DFT results

Within r2SCAN, the cesium lithium cerium oxide CsLiCeO3 (space group Cmcm, #63) is found to have a magnitude of e²qQ/h at the Li site of 0.139 MHz, a highest Li NQR frequency of 0.076 MHz, a principal component of the electric field gradient at the cerium site of 25.0 ×10²¹ V/m² and an electric field gradient asymmetry η at the cerium nucleus of 0.64.
Within r2SCAN, the Ni-Rh compound Ni2Rh (space group C2/c, #15) is found to have a mean Bader basin volume V_Bader of Ni of 10.6 Å³ and a mean Bader basin volume V_Bader of Rh of 14.4 Å³.
Within r2SCAN, the Ca-Ag-Ga compound Ca2AgGa7 (space group P-4m2, #115) is found to have an average volume per atom of 19.8 Å³ per atom.
V4Ru5In (space group P4/mmm) was studied in r2SCAN (remark: metallic, and in good metals electrons carry most of the heat), where its bulk/shear modulus ratio equals 2.38, its vl equals 6.00 km s⁻¹, its transverse acoustic velocity equals 3.11 km s⁻¹, its mean sound velocity vm equals 3.49 km s⁻¹, its TD equals 430 K and its glass limit of κ_lat equals 1.2 W/m·K.
Within r2SCAN, the lutetium indium fluoride LuInF6 (space group Fm-3m, #225) is found to have a conduction-band effective mass of 0.61 m0.
Within r2SCAN, the Hf-Ti-In compound Hf9TiIn2 (space group P4/mmm, #123) is found to have an unscreened free-carrier plasma energy ħω_p of 2.37 eV, a minimum unscreened plasma energy over polarizations of 2.15 eV, a lowest plasmon energy ħω_pl of 17.02 eV, a plasmonic figure of merit −ε′/ε″ at 633 nm of 0.29, an αs (opaque sample) of 38 % and a visible light transmittance of a 10 nm film of 23 %.
Within r2SCAN+U, Sr2W3O10 (space group C2/m) is found to have a magnetization M of 0.00 μ_B/atom.
Within r2SCAN, the hafnium nickel nitride Hf6Ni2N (space group C2/m, #12) is found to have an E_f of -0.70 eV atom⁻¹.